PBE predicts that the indium aluminum nitride InAl5N6 (space group P3m1, no. 156) has a computed widest gap in the density of states around E_F of 1.559 eV and a computed electronic gap between occupied and empty levels of 1.559 eV.

HSE06 gives a neutral Si vacancy in TiSi2O6 (space group C222) (36-atom cell) a computed widest gap in the density of states around E_F of 4.381 eV and a computed electronic gap between occupied and empty levels of 4.381 eV.